First-principles data

We ran HSE06+D3(BJ) on WReS₃Te (P3m1, trigonal) (+3.38% shear, axes [0001] and [11̄00]) and found that its calculated band gap is 0.00 eV. When lanthanum indium oxide (P6₃/mmc, hexagonal) (biaxial ε∥ = +2.4%, (0001) plane) is calculated with r2SCAN, the calculated band gap is 2.65 eV. When AsOF (P2₁, monoclinic) is calculated with r2SCAN+D3(BJ), the calculated band gap is 4.56 eV. When Ir₄CuPd₅ (P2/m, monoclinic) is calculated with LDA, the calculated band gap is 0.00 eV. We ran rVV10 on TiSHBr (R3m) and found that its calculated band gap is 0.98 eV. When Zr₃S₅Te (P3m1, trigonal) (uniaxially strained by -1.5% along [112̄0]) is calculated with MN12-SX, the calculated band gap is 0.00 eV. We ran r2SCAN50 on SrTa₂S₅O (Cm, monoclinic) (uniaxially strained by +2% along [001]) and found that its calculated band gap is 4.45 eV. When Zn3S2Te (P3m1) is calculated with HSEsol, the calculated band gap is 1.14 eV. We ran MS0 on HfVS2Se2 (P2/m) and found that its calculated band gap is 0.00 eV. When ScAlN2 (P2/m) is calculated with HSE06, the calculated band gap is 1.90 eV. When Rh₂PtSn (P4/mmm, tetragonal) is calculated with LDA, the calculated band gap is 0.00 eV. When magnesium dicarbide (P6/mmm, hexagonal) (in the MgB₂ lattice) is calculated with HSE06, the calculated band gap is 0.00 eV. When vanadium disilicide (Cmcm, orthorhombic) is calculated with PBEsol, the calculated band gap is 0.00 eV. When VSi2 (P6222) is measured, the band gap is 0 eV (a metal, no gap). When MgCu₂SnSSe₃ (Cm, monoclinic) is calculated with SOGGA11-X, the calculated band gap is 3.08 eV. When CdZn₂S₃ (Cc, monoclinic) is calculated with LDA, the calculated band gap is 1.40 eV. We ran HSE06 on LiMgGaO₃ (Imm2, orthorhombic) and found that its calculated band gap is 5.32 eV.